zinc-blende InP (F-43m), Ni on In's site, in its lowest form at each charge by DFT-HSE06 → thermodynamic transition level ε(0/-1) relative to the valence band maximum at a hydrostatic volumetric strain of -1.5% 0.224 eV, thermodynamic transition level ε(0/-1) relative to the valence band maximum at a hydrostatic volumetric strain of +1.5% 0.186 eV, ε(0/-1) − E_VBM at -2% (001) biaxial strain, lowest-energy orientation 0.137 eV, ε(0/-1) − E_VBM at +2% (001) biaxial strain, lowest-energy orientation 0.024 eV, thermodynamic transition level (0/-1) relative to the valence band maximum, uniaxial stress along [110] giving -1% strain, energetically preferred orientation 0.149 eV, thermodynamic transition level (0/-1) relative to the valence band maximum, uniaxial stress along [110] giving +1% strain, energetically preferred orientation 0.143 eV